gas-phase ligand exchange Cu(dmap)2 + Zn(C2H5)2 → Cu(C2H5)(dmap) + Zn(C2H5)(dmap), dmap: 1-dimethylamino-2-propoxide | ωB97X-D3(BJ) | Cu-O distance (reacting bond in the first reactant) 1.88 Å | Cu-O Mayer bond order (reacting bond in the first reactant) 1.17 | Hirshfeld charge on the Cu in the first reactant 0.57 e | Zn-C distance (reacting bond in the second reactant) 1.96 Å | Zn-C Mayer bond order (reacting bond in the second reactant) 0.97 | Hirshfeld charge on the Zn in the second reactant 0.48 e
gas-phase protolysis Cu(dmap)2 + H2O2 → Cu(dmap)(OOH) + Hdmap, Hdmap: 1-dimethylamino-2-propanol, dmap: 1-dimethylamino-2-propoxide | ωB97X-D3(BJ) | Cu-O distance (new bond in the first product) 1.85 Å | Cu-O Mayer bond order (new bond in the first product) 0.99 | Hirshfeld charge on the Cu in the first product 0.58 e | H-O distance (new bond in the second product) 0.97 Å | H-O Mayer bond order (new bond in the second product) 0.96
transition state of the gas-phase ligand exchange Cu(acac)2 + Al(C2H5)3 → Cu(C2H5)(acac) + Al(C2H5)2(acac), doublet path, step 2 of 2; acac: acetylacetonate | ωB97X-D3(BJ) | Cu-O distance (bond that the reaction breaks) 2.03 Å | Cu-O Mayer bond order (bond that the reaction breaks) 0.33 | Al-C distance (bond that the reaction breaks) 2.23 Å | Al-C Mayer bond order (bond that the reaction breaks) 0.50 | Cu-C distance (bond that the reaction forms) 2.08 Å | Cu-C Mayer bond order (bond that the reaction forms) 0.71
transition state of the gas-phase ligand exchange Cu(P(CH3)3)(acac) + Zn(C2H5)2 → Cu(P(CH3)3)(C2H5) + Zn(C2H5)(acac), singlet path; acac: acetylacetonate | ωB97X-D3(BJ) | Cu-O distance (breaking bond) 1.91 Å | Cu-O Mayer bond order (breaking bond) 0.43 | Zn-C distance (breaking bond) 2.04 Å | Zn-C Mayer bond order (breaking bond) 0.82 | Cu-C distance (forming bond) 2.68 Å | Cu-C Mayer bond order (forming bond) 0.11
the reactant complex of the gas-phase protolysis Cu(dmap)2 + CH3CH(CH3)OH → Cu(CH3CH(CH3)O)(dmap) + Hdmap, doublet; Hdmap: 1-dimethylamino-2-propanol, dmap: 1-dimethylamino-2-propoxide | ωB97X-D3(BJ) | Cu-O distance (bond that the reaction breaks) 1.89 Å | Cu-O Mayer bond order (bond that the reaction breaks) 1.05 | H-O distance (bond that the reaction breaks) 0.99 Å | H-O Mayer bond order (bond that the reaction breaks) 0.90 | Cu-O distance (bond that the reaction forms) 3.97 Å | Cu-O Mayer bond order (bond that the reaction forms) 0.00